Calculated properties

Task: estimate the DFT-r2SCAN result for AlAsS2 [P2/c] (at 6 GPa).
Answer: longest As bond length in the first coordination shell 2.471 Å and change in cell volume -6.520 %